Calculated properties

Within scalar-relativistic MP2, the Be + Be system (two neutral atoms in free space) (most stable electronic state found, E = 0 for the dissociated atoms) (remark: not checked against measurements) is found to have a pair interaction energy at an interatomic distance of 0.6 Å of 42.87 eV, a pair interaction energy at an interatomic distance of 0.7 Å of 29.36 eV, a pair interaction energy at an interatomic distance of 0.8 Å of 21.40 eV, a pair interaction energy at an interatomic distance of 0.9 Å of 16.08 eV, a pair interaction energy at an interatomic distance of 1 Å of 12.11 eV and a pair interaction energy at an interatomic distance of 1.1 Å of 9.000 eV. an isolated neutral P–Pb atom pair (most stable electronic state found, E = 0 for the dissociated atoms) was studied in scalar-relativistic LDA (remark: not checked against measurements), where its pair interaction energy at an interatomic distance of 0.7 Å equals 607.3 eV, its pair interaction energy at an interatomic distance of 0.8 Å equals 369.0 eV and its pair interaction energy at an interatomic distance of 0.9 Å equals 227.3 eV. an isolated neutral Be–Co atom pair (most stable electronic state found, E = 0 for the dissociated atoms) was studied in scalar-relativistic Hartree-Fock (remark: not checked against measurements), where its pair interaction energy at an interatomic distance of 0.1 Å equals 7794.6 eV, its pair interaction energy at an interatomic distance of 0.125 Å equals 5452.2 eV, its pair interaction energy at an interatomic distance of 0.15 Å equals 3993.0 eV, its pair interaction energy at an interatomic distance of 0.2 Å equals 2307.3 eV, its pair interaction energy at an interatomic distance of 0.25 Å equals 1419.7 eV and its pair interaction energy at an interatomic distance of 0.3 Å equals 920.4 eV. Within scalar-relativistic MP2, an isolated pair of neutral He and Hg atoms (lowest electronic state found, relative to the separate atoms) (remark: not checked against measurements) is found to have a pair interaction energy at an interatomic distance of 0.8 Å of 59.75 eV, a pair interaction energy at an interatomic distance of 0.9 Å of 38.70 eV, a pair interaction energy at an interatomic distance of 1 Å of 25.58 eV, a pair interaction energy at an interatomic distance of 1.1 Å of 17.24 eV, a pair interaction energy at an interatomic distance of 1.2 Å of 11.86 eV and a pair interaction energy at an interatomic distance of 1.3 Å of 8.318 eV. Within scalar-relativistic PBE0, an isolated pair of neutral Cl and Ni atoms (lowest electronic state found, relative to the separate atoms) (remark: not checked against measurements) is found to have a pair interaction energy at an interatomic distance of 0.2 Å of 9022.3 eV, a pair interaction energy at an interatomic distance of 0.25 Å of 5633.8 eV, a pair interaction energy at an interatomic distance of 0.3 Å of 3664.0 eV, a pair interaction energy at an interatomic distance of 0.35 Å of 2451.8 eV, a pair interaction energy at an interatomic distance of 0.4 Å of 1700.7 eV and a pair interaction energy at an interatomic distance of 0.45 Å of 1223.9 eV. Within scalar-relativistic r2SCAN, an isolated pair of neutral C and Cr atoms (lowest electronic state found, relative to the separate atoms) (remark: not checked against measurements) is found to have a pair interaction energy at an interatomic distance of 0.8 Å of 54.64 eV, a pair interaction energy at an interatomic distance of 0.9 Å of 29.33 eV, a pair interaction energy at an interatomic distance of 1 Å of 15.11 eV, a pair interaction energy at an interatomic distance of 1.1 Å of 6.966 eV, a pair interaction energy at an interatomic distance of 1.2 Å of 2.199 eV and a pair interaction energy at an interatomic distance of 1.3 Å of -0.551 eV. an isolated neutral Ar–Ru atom pair (most stable electronic state found, E = 0 for the dissociated atoms) was studied in scalar-relativistic ωB97M-V (remark: not checked against measurements), where its pair interaction energy at an interatomic distance of 3.25 Å equals 0.018 eV. an isolated neutral Kr–Te atom pair (most stable electronic state found, E = 0 for the dissociated atoms) was studied in scalar-relativistic r2SCAN (remark: not checked against measurements), where its pair interaction energy at an interatomic distance of 1.3 Å equals 75.44 eV, its pair interaction energy at an interatomic distance of 1.4 Å equals 52.15 eV, its pair interaction energy at an interatomic distance of 1.5 Å equals 35.92 eV, its pair interaction energy at an interatomic distance of 1.6 Å equals 24.65 eV, its pair interaction energy at an interatomic distance of 1.8 Å equals 11.55 eV and its pair interaction energy at an interatomic distance of 2 Å equals 5.465 eV. an isolated neutral C–In atom pair (most stable electronic state found, E = 0 for the dissociated atoms) was studied in scalar-relativistic MP2 (remark: not checked against measurements), where its pair interaction energy at an interatomic distance of 1 Å equals 47.67 eV, its pair interaction energy at an interatomic distance of 1.1 Å equals 30.29 eV, its pair interaction energy at an interatomic distance of 1.2 Å equals 18.96 eV, its pair interaction energy at an interatomic distance of 1.3 Å equals 11.69 eV, its pair interaction energy at an interatomic distance of 1.4 Å equals 6.443 eV and its pair interaction energy at an interatomic distance of 1.5 Å equals 3.177 eV. an isolated neutral S–Pt atom pair (most stable electronic state found, E = 0 for the dissociated atoms) was studied in scalar-relativistic ωB97M-V (remark: not checked against measurements), where its pair interaction energy at an interatomic distance of 0.7 Å equals 569.3 eV, its pair interaction energy at an interatomic distance of 0.8 Å equals 345.9 eV and its pair interaction energy at an interatomic distance of 0.9 Å equals 210.0 eV. Within scalar-relativistic MP2, an isolated pair of neutral Ar and Br atoms (lowest electronic state found, relative to the separate atoms) (remark: not checked against measurements) is found to have a pair interaction energy at an interatomic distance of 2.6 Å of 0.342 eV, a pair interaction energy at an interatomic distance of 2.8 Å of 0.133 eV and a pair interaction energy at an interatomic distance of 3 Å of 0.036 eV. Within scalar-relativistic Hartree-Fock, an isolated neutral B–Cs atom pair (most stable electronic state found, E = 0 for the dissociated atoms) (remark: not checked against measurements) is found to have a pair interaction energy at an interatomic distance of 2 Å of 2.047 eV, a pair interaction energy at an interatomic distance of 2.2 Å of 0.827 eV and a pair interaction energy at an interatomic distance of 2.4 Å of 0.118 eV. Within scalar-relativistic MP2, an isolated neutral P–Mn atom pair (most stable electronic state found, E = 0 for the dissociated atoms) (remark: not checked against measurements) is found to have a pair interaction energy at an interatomic distance of 0.2 Å of 7227.3 eV, a pair interaction energy at an interatomic distance of 0.25 Å of 4629.2 eV, a pair interaction energy at an interatomic distance of 0.3 Å of 3036.6 eV, a pair interaction energy at an interatomic distance of 0.35 Å of 2055.9 eV, a pair interaction energy at an interatomic distance of 0.4 Å of 1444.5 eV and a pair interaction energy at an interatomic distance of 0.45 Å of 1045.6 eV. an isolated neutral Y–Hg atom pair (most stable electronic state found, E = 0 for the dissociated atoms) was studied in scalar-relativistic ωB97M-V (remark: not checked against measurements), where its pair interaction energy at an interatomic distance of 0.8 Å equals 696.7 eV, its pair interaction energy at an interatomic distance of 0.9 Å equals 426.0 eV, its pair interaction energy at an interatomic distance of 1 Å equals 266.5 eV, its pair interaction energy at an interatomic distance of 1.1 Å equals 171.1 eV, its pair interaction energy at an interatomic distance of 1.2 Å equals 112.4 eV and its pair interaction energy at an interatomic distance of 1.3 Å equals 75.05 eV. an isolated pair of neutral N and Hg atoms (lowest electronic state found, relative to the separate atoms) was studied in scalar-relativistic ωB97M-V (remark: not checked against measurements), where its pair interaction energy at an interatomic distance of 0.5 Å equals 883.0 eV, its pair interaction energy at an interatomic distance of 0.6 Å equals 489.4 eV, its pair interaction energy at an interatomic distance of 0.7 Å equals 279.2 eV, its pair interaction energy at an interatomic distance of 0.8 Å equals 164.9 eV, its pair interaction energy at an interatomic distance of 0.9 Å equals 100.2 eV and its pair interaction energy at an interatomic distance of 1 Å equals 61.94 eV. an isolated neutral C–Te atom pair (most stable electronic state found, E = 0 for the dissociated atoms) was studied in scalar-relativistic CCSD(T) (remark: not checked against measurements), where its pair interaction energy at an interatomic distance of 1 Å equals 60.37 eV, its pair interaction energy at an interatomic distance of 1.1 Å equals 37.16 eV, its pair interaction energy at an interatomic distance of 1.2 Å equals 21.37 eV, its pair interaction energy at an interatomic distance of 1.3 Å equals 10.87 eV, its pair interaction energy at an interatomic distance of 1.4 Å equals 4.097 eV and its pair interaction energy at an interatomic distance of 1.5 Å equals -0.127 eV. an isolated pair of neutral Al and Ta atoms (lowest electronic state found, relative to the separate atoms) was studied in scalar-relativistic MP2 (remark: not checked against measurements), where its pair interaction energy at an interatomic distance of 0.25 Å equals 8968.2 eV, its pair interaction energy at an interatomic distance of 0.3 Å equals 5681.4 eV, its pair interaction energy at an interatomic distance of 0.35 Å equals 3784.9 eV, its pair interaction energy at an interatomic distance of 0.4 Å equals 2629.1 eV, its pair interaction energy at an interatomic distance of 0.6 Å equals 739.7 eV and its pair interaction energy at an interatomic distance of 0.7 Å equals 432.3 eV. Within scalar-relativistic PBE0, an isolated neutral Rb–Re atom pair (most stable electronic state found, E = 0 for the dissociated atoms) (remark: not checked against measurements; lacks spin-orbit coupling, which matters here) is found to have a pair interaction energy at an interatomic distance of 1.8 Å of 7.971 eV, a pair interaction energy at an interatomic distance of 2 Å of 3.912 eV, a pair interaction energy at an interatomic distance of 2.2 Å of 2.018 eV, a pair interaction energy at an interatomic distance of 2.4 Å of 0.948 eV, a pair interaction energy at an interatomic distance of 2.6 Å of 0.325 eV and a pair interaction energy at an interatomic distance of 2.8 Å of -0.024 eV. Within scalar-relativistic CCSD(T), an isolated neutral Na–Co atom pair (most stable electronic state found, E = 0 for the dissociated atoms) (remark: not checked against measurements) is found to have a pair interaction energy at an interatomic distance of 0.5 Å of 580.7 eV, a pair interaction energy at an interatomic distance of 0.6 Å of 329.1 eV, a pair interaction energy at an interatomic distance of 0.7 Å of 200.9 eV, a pair interaction energy at an interatomic distance of 0.8 Å of 126.7 eV, a pair interaction energy at an interatomic distance of 0.9 Å of 79.03 eV and a pair interaction energy at an interatomic distance of 1 Å of 48.68 eV. Within scalar-relativistic ωB97M-V, an isolated neutral Si–Kr atom pair (most stable electronic state found, E = 0 for the dissociated atoms) (remark: not checked against measurements) is found to have a pair interaction energy at an interatomic distance of 0.2 Å of 9514.9 eV, a pair interaction energy at an interatomic distance of 0.25 Å of 5913.7 eV, a pair interaction energy at an interatomic distance of 0.3 Å of 3844.8 eV, a pair interaction energy at an interatomic distance of 0.35 Å of 2623.9 eV, a pair interaction energy at an interatomic distance of 0.4 Å of 1874.0 eV and a pair interaction energy at an interatomic distance of 0.45 Å of 1388.7 eV. Within scalar-relativistic LDA, an isolated neutral F–Nb atom pair (most stable electronic state found, E = 0 for the dissociated atoms) (remark: not checked against measurements) is found to have a pair interaction energy at an interatomic distance of 1.1 Å of 23.19 eV, a pair interaction energy at an interatomic distance of 1.2 Å of 10.94 eV, a pair interaction energy at an interatomic distance of 1.3 Å of 3.197 eV, a pair interaction energy at an interatomic distance of 1.4 Å of -1.570 eV, a pair interaction energy at an interatomic distance of 1.5 Å of -4.343 eV and a pair interaction energy at an interatomic distance of 1.6 Å of -5.800 eV. an isolated neutral Al–Re atom pair (most stable electronic state found, E = 0 for the dissociated atoms) was studied in scalar-relativistic r2SCAN (remark: not checked against measurements), where its pair interaction energy at an interatomic distance of 0.6 Å equals 767.6 eV, its pair interaction energy at an interatomic distance of 0.7 Å equals 451.7 eV and its pair interaction energy at an interatomic distance of 0.8 Å equals 280.6 eV. Within scalar-relativistic ωB97M-V, an isolated neutral Tc–W atom pair (most stable electronic state found, E = 0 for the dissociated atoms) (remark: not checked against measurements; lacks spin-orbit coupling, which matters here) is found to have a pair interaction energy at an interatomic distance of 1.1 Å of 127.3 eV, a pair interaction energy at an interatomic distance of 1.2 Å of 74.16 eV, a pair interaction energy at an interatomic distance of 1.3 Å of 41.82 eV, a pair interaction energy at an interatomic distance of 1.4 Å of 22.17 eV, a pair interaction energy at an interatomic distance of 1.5 Å of 10.47 eV and a pair interaction energy at an interatomic distance of 1.6 Å of 3.767 eV. an isolated pair of neutral Ti and Ge atoms (lowest electronic state found, relative to the separate atoms) was studied in scalar-relativistic CCSD(T) (remark: not checked against measurements; less sure, as one determinant describes the pair poorly), where its pair interaction energy at an interatomic distance of 1.3 Å equals 27.17 eV and its pair interaction energy at an interatomic distance of 1.4 Å equals 17.44 eV.